D023 MnPd<sub>3</sub> (112) surface by DFT (r2SCAN) -> surface energy 1.68 J/m2
TiSn9O20 in C2/m, (10-1) surface by DFT (r2SCAN) -> surface energy 1.20 J/m2
orthorhombic Sc<sub>3</sub>CoC<sub>4</sub> (110) surface in No. 71 by DFT (r2SCAN) -> surface energy 1.88 J/m2
trigonal TaMn<sub>3</sub> (11-20) surface in No. 156 by DFT (r2SCAN) -> surface energy 2.22 J/m2
orthorhombic TlO(OH) in No. 31, (120) surface by DFT (r2SCAN) -> surface energy 0.68 J/m2
orthorhombic Ca<sub>2</sub>IrO<sub>5</sub> (100) surface in No. 62 by r2SCAN+rVV10 (remark: perhaps lowered by a distortion) -> surface energy 1.05 J/m2
hexagonal HoTa<sub>7</sub>O<sub>19</sub> (10-12) surface in No. 188 by DFT (r2SCAN) -> surface energy 1.28 J/m2
tetragonal MgCdZn<sub>2</sub>Te<sub>4</sub> (103) surface in No. 121 by DFT (r2SCAN) -> surface energy 0.43 J/m2
orthorhombic La<sub>3</sub>Co<sub>2</sub>Ga<sub>3</sub> (001) surface in No. 63 by DFT (r2SCAN) -> surface energy 0.78 J/m2
Zr3NiO in Cmcm, (011) surface, no spin by DFT (PBEsol) -> surface energy 2.05 J/m2
Na2CuAs in Cmcm, (110) surface by r2SCAN+rVV10 -> surface energy 0.59 J/m2
orthorhombic LuNiC<sub>2</sub> (111) surface in No. 38, no spin by DFT (r2SCAN) -> surface energy 1.61 J/m2
B2 MnZn (100) surface by DFT (r2SCAN) -> surface energy 1.66 J/m2
NaSCN in Pnma, (211) surface by DFT (r2SCAN) -> surface energy 0.19 J/m2
rock-salt MnN (210) surface in No. 225 by DFT (r2SCAN) -> surface energy 1.49 J/m2
cubic ordered Mg<sub>0.75</sub>Zn<sub>0.25</sub>O (210) surface in No. 221 by DFT (r2SCAN) -> surface energy 1.68 J/m2
β-KSiH<sub>3</sub> (110) surface by DFT (r2SCAN) -> surface energy 0.18 J/m2
cubic Sc<sub>3</sub>In (100) surface in No. 221 by DFT (r2SCAN) -> surface energy 1.25 J/m2
hexagonal VFeSb (10-12) surface in No. 194 by DFT (r2SCAN) -> surface energy 0.87 J/m2
tetragonal FeAl (102) surface in No. 123 by DFT (r2SCAN) -> surface energy 2.11 J/m2
orthorhombic Mn<sub>3</sub>Fe (112) surface in No. 71 by DFT (r2SCAN) -> surface energy 1.99 J/m2
YTh2Si2 in P4/mbm, (210) surface by DFT (r2SCAN) -> surface energy 1.43 J/m2
tetragonal Pd<sub>3</sub>Ge (211) surface in No. 140 by DFT (r2SCAN) -> surface energy 1.44 J/m2
Ti<sub>2</sub>GeC MAX phase (20-21) surface in No. 194 by DFT (r2SCAN) -> surface energy 1.99 J/m2
hexagonal MnAl<sub>3</sub> (11-20) surface in No. 187 by DFT (r2SCAN) -> surface energy 1.38 J/m2
orthorhombic ScPdGa (100) surface in No. 62 by DFT (r2SCAN) -> surface energy 1.47 J/m2
orthorhombic ZrVMo (010) surface in No. 74 by DFT (r2SCAN) -> surface energy 2.48 J/m2
cubic LaAg<sub>3</sub>Ni<sub>4</sub>O<sub>12</sub> (110) surface in No. 204 by DFT (r2SCAN) -> surface energy 1.22 J/m2
tetragonal MnPd<sub>4</sub> (231) surface in No. 87 by DFT (r2SCAN) -> surface energy 1.70 J/m2
Bi4Ta2O11 in P-1, (100) surface by DFT (r2SCAN) -> surface energy 0.55 J/m2
cubic TlUO<sub>3</sub> (210) surface in No. 221 by DFT (r2SCAN) -> surface energy 0.92 J/m2
NaRhTe2 in P-3m1, (0001) surface by DFT (r2SCAN) (remark: may be polar) -> surface energy 0.74 J/m2